First-principles data

| Crystal | Symmetry | Functional | Cell volume per atom [Å³/atom] |
|---|---|---|---|
| monoclinic ordered Ga0.75Al0.25As0.25Sb0.75 | Cm | MACE-MPA-0 (machine-learned potential) | 28 |
| La2AlGa | Amm2 | PBEsol | 27 |
| orthorhombic CaAg3Zn2 | Cmmm | optB88-vdW | 19 |
| W2Ag2CuAl3 | P4mm | vdW-DF-cx | 15 |